Computed values

Compound, Space group, System, Method, Remark, "ΔE_B(P 2p) relative to the perfect crystal (initial state, mean of 4 atoms 2.5 Å from the defect centre) [eV]", "ΔE_B(Ga 2p) relative to the perfect crystal (initial state, mean of 12 atoms 3.9 Å from the defect centre) [eV]", "Initial-state P 2p BE shift vs. pristine bulk (one atom, 4.5 Å from defect center) [eV]"
zinc-blende gallium phosphide, "F-43m, #216", "Zr substituting for Ga, q = +1", r2SCAN meta-GGA, "such values missed their lab check, which had only other elements; one k-point can split like atoms by about 0.3 eV", 0.08, 0.35, 0.29